First-principles data

Q: What does DFT-PBEsol give for a neutral Ca vacancy (VCa) in CaCoAsO₄F (space group C2/c) (32-atom simulation cell, with respect to the elemental phases)?
A: The defect formation energy is 6.46 eV.

Q: What does r2SCAN+SOC give for a neutral Al vacancy (VAl) in NbCuAl₂ (space group P4/mmm) (32-atom simulation cell, with respect to the elemental phases) (remark: doubtful: it includes the strain energy of another functional's geometry)?
A: The defect formation energy is 2.75 eV.

Q: What does DFT (r2SCAN) give for a neutral Cu vacancy (VCu) (site 1 of 2) in Cu₃Sn (space group I4/mmm) (32-atom supercell, Sn-rich conditions) (remark: doubtful)?
A: The defect formation energy is 0.16 eV.

Task: estimate the DFT (r2SCAN) result for a neutral V vacancy (site 2 of 3) in ZrV3Mo2N6 (space group P3m1) (48-atom cell, from the pure elements).
Answer: defect formation energy 3.03 eV

Task: estimate the optB88-vdW result for a neutral Sr vacancy (VSr) in Sr₂PtZn₃Ga₄ (space group P4̄m2) (30-atom simulation cell, with respect to the elemental phases) (remark: doubtful: it includes the strain energy of another functional's geometry).
Answer: defect formation energy 3.09 eV

Task: estimate the DFT (LDA) result for a neutral H interstitial (Hᵢ) in pyrite-type platinum diphosphide (24-atom supercell, P-rich conditions) (remark: doubtful: it includes the strain energy of another functional's geometry).
Answer: defect formation energy 1.62 eV

Q: What does PET-OMAD-S (machine-learned potential) give for a neutral Si vacancy in Sc4Si3 (space group I-43d) (28-atom cell, Si-rich)?
A: The defect formation energy is 2.21 eV.

Q: What does DFT-PBEsol give for a neutral Zn-on-Cd antisite (site 2 of 2) in MgCd2Zn4S7 (space group Cm) (28-atom cell, from the pure elements)?
A: The defect formation energy is -0.33 eV.

Task: estimate the DFT (r2SCAN) result for a neutral Hf vacancy (VHf) in HfIr₂In (space group I4/mmm) (32-atom simulation cell, with respect to the elemental phases).
Answer: defect formation energy 4.79 eV

Q: What does DFT (r2SCAN) give for a neutral Ta-on-Ti antisite in TiTaMoRu (space group F-43m) (32-atom cell, from the pure elements)?
A: The defect formation energy is 0.02 eV.

Q: What does MACE-MPA-0 (machine-learned potential) give for a neutral Be vacancy (VBe) (12-fold site) in Be₁₂Mo (space group I4/mmm) (52-atom supercell, Mo-rich conditions)?
A: The defect formation energy is 1.43 eV.

Q: What does DFT-PBEsol give for neutral antisite Ga on the Cu sublattice (GaCu) (site 2 of 5) in Cu₁₄InGa (space group P4/mmm) (32-atom simulation cell, with respect to the elemental phases)?
A: The defect formation energy is -0.42 eV.

Q: What does r2SCAN+D3(BJ)-ATM give for a neutral Ga vacancy (VGa) (site 5 of 7) in Ga₇NP₂As₄ (space group P1) (28-atom simulation cell, with respect to the elemental phases)?
A: The defect formation energy is 4.33 eV.

Task: estimate the PET-OMAD-S (machine-learned potential) result for a neutral Pt vacancy (VPt) (site 1 of 7) in Pt₁₁Al₅ (space group P2/m) (32-atom supercell, Pt-rich conditions).
Answer: defect formation energy 1.74 eV

Task: estimate the MS-PBEl result for a neutral Hf-on-Ti antisite in Hf3Ti2In3 (space group P63/mcm) (32-atom cell, from the pure elements) (remark: doubtful: it includes the strain energy of another functional's geometry).
Answer: defect formation energy 0.14 eV

Task: estimate the rev-vdW-DF2 result for a neutral Se vacancy (VSe) in W₂S₃Se (space group Imm2) (24-atom simulation cell, with respect to the elemental phases) (remark: doubtful: it includes the strain energy of another functional's geometry).
Answer: defect formation energy 2.82 eV

Task: estimate the hybrid DFT (HSE06) result for a neutral Se vacancy (next to 6 Sn) in InSn3Se4 (space group P4/mmm) (32-atom cell, from the pure elements) (remark: doubtful: it includes the strain energy of another functional's geometry).
Answer: defect formation energy 2.11 eV

Q: What does DFT (r2SCAN) give for a neutral O interstitial in Ir7Pt (space group Fm-3m) (32-atom cell, Pt-rich)?
A: The defect formation energy is 2.59 eV.

Task: estimate the hybrid DFT (HSE06) result for a neutral La vacancy (VLa) in Ba₂LaNbO₆ (space group I4/m) (40-atom simulation cell, with respect to the elemental phases) (remark: doubtful: it includes the strain energy of another functional's geometry).
Answer: defect formation energy 12.72 eV

Task: estimate the DFT (r2SCAN) result for a neutral In self-interstitial (Inᵢ) in In₅As₂Sb₃ (space group C2/m) (30-atom simulation cell, with respect to the elemental phases).
Answer: defect formation energy 0.44 eV

Task: estimate the optPBE-vdW result for neutral antisite Ta on the Ti sublattice (TaTi) (site 3 of 3) in Ti₃Ta₄SiC₄ (space group P3m1) (48-atom simulation cell, with respect to the elemental phases) (remark: doubtful: it includes the strain energy of another functional's geometry).
Answer: defect formation energy 0.72 eV

Q: What does hybrid DFT (HSE06) give for a neutral C vacancy (VC) in sodium trithiocarbonate (Na₂CS₃) (space group C2/c) (36-atom simulation cell, with respect to the elemental phases) (remark: doubtful: it includes the strain energy of another functional's geometry)?
A: The defect formation energy is -0.26 eV.

Q: What does hybrid DFT (HSE06) give for neutral antisite Ge on the Sn sublattice (GeSn) (site 3 of 6) in Sn₆Ge₇Si₃ (space group Pm) (32-atom simulation cell, with respect to the elemental phases) (remark: doubtful: it includes the strain energy of another functional's geometry)?
A: The defect formation energy is -0.33 eV.

Q: What does OFR2 give for a neutral Pd vacancy (VPd) (site 2 of 4) in CaMg₂Pd₉ (space group P4/mmm) (24-atom simulation cell, with respect to the elemental phases) (remark: doubtful: it includes the strain energy of another functional's geometry)?
A: The defect formation energy is 1.33 eV.